Computed values

[r2SCAN] TiNi8Ga3 (Immm): density ρ = 8.76 g/cm³, ΔE vs. competing phases = 27 meV/atom, cohesive energy = 4.57 eV atom⁻¹, electronic DOS g(EF) = 0.44 per eV per atom
[Meep, on r²SCAN] HfIr3H (R3m): wire-grid polarisation extinction ratio for 365 nm light = 51.9 dB, TM transmittance of the wire-grid polarizer at 365 nm = 57 %
[HSE06+D3] Na2SbBr5 (P-1), window: 150 450 (remark: with a line 86% as strong at 186 cm⁻¹): dominant Raman peak position (HSE06, 150–450 cm⁻¹ window) = 198 cm⁻¹
[r2SCAN] Cs4GaAlBi4 (Pnma): formation energy from the elements = -0.47 eV atom⁻¹
[r²SCAN+U] CuNi3O4 (I4/mmm): average volume per atom = 9.2 Å3/atom
[r²SCAN+rVV10] LaIr2CdBi2 (P-4m2): G-modulus = 24 GPa, E = 66 GPa
[r2SCAN] Ca3Mg2Hg3 (P63/mcm): average volume per atom = 26.4 Å3/atom
[r2SCAN] Fe2Pt3 (Fdd2): average volume per atom = 14.5 Å3/atom
[r2SCAN] Zr5Te4 (I4/m), (210) surface: γ_surf = 0.63 J/m^2
[r2SCAN] tetragonal zirconia: density ρ = 6.03 g/cm³, ΔE vs. competing phases = 27 meV/atom, cohesive energy = 7.51 eV atom⁻¹ [experiment: density 6.1 g/cm³ (tetragonal, theoretical density); ZrO2 (monoclinic, P21/c): cohesive energy 7.562 eV per atom (0 K)]
[r2SCAN] SmBiTe (P4/nmm) (remark: 4f moments left out): magnetization M = 0.00 Bohr magnetons per atom
[phonons at Γ and the response to a field (r²SCAN+rVV10)] rocksalt lead telluride (Fm-3m), temperature: 300, bands: hse06, carriers: holes, doping: 19: zero-frequency dielectric constant ε(0) given to AMSET = 275.4, effective polar-mode energy Epo = 15 meV